DFT results

At the rev-vdW-DF2//r2SCAN+rVV10 level, initially bare monoclinic HfO2(-111), after adsorbing 0.8 HCl per nm² (1.31 nm² cell) shows a shift of the vacuum level from the unmodified surface (against the potential deep in the slab) of 0.08 eV.
At the HSE06 level, monoclinic P21/c ZrO2 with 6.25% cation-site La doping and 1.56% of O sites vacant for charge compensation (σ = 0, single SQS configuration, Zr30La2O63) shows a mean static permittivity (at fixed strain) of 20.3, a lowest principal static permittivity (at fixed strain) of 17.3, a middle principal static permittivity (at fixed strain) of 21.1 and a highest principal static permittivity (at fixed strain) of 22.6.
At the RPBE//r2SCAN+rVV10 level, the ligand transfer F* + Al(CH3)3 → CH3* + AlF(CH3)2, which hands CH3 to a top Si atom (originally bonded to 3 O and 1 F) on amorphous SiO2 (4.1 F nm⁻²) (cell area 1.45 nm²) (remark: not checked against measurements; one patch of a glass that a learned potential made) shows an adsorption energy before reaction (negative if bound) of 0.24 eV, a reaction energy (from the separated reactants to the separated products) of -0.71 eV, a reaction energy (from the separated reactants to the adsorbed products, before desorption) of -0.63 eV and a desorption energy of the gaseous product of -0.09 eV.
According to r2SCAN ΔSCF on r2SCAN+rVV10 geometries, a surface N atom (bonded to 3 Ga, and to Si of the adsorbate; 0.2 Å above the adsorbate-free surface's top heavy atom) beside the adsorbed product of the step SiMe3(NMe2) → SiMe3* + NMe2* on bare (10-10) face of GaN (areal coverage of 1.01 per square nanometer) (remark: its lab check passed, but had no case like this; the product may have lower forms) has a core-level N 1s binding energy (from the vacuum level of the adsorbate-free surface, calibrated to one measured line) of 402.15 eV, a core-level N 1s binding-energy shift (relative to the substrate's own line) of 0.36 eV, an initial-state part of the N 1s shift (relative to the substrate's own line) of 0.12 eV and a final-state (screening) part of the N 1s shift (relative to the substrate's own line) of 0.24 eV.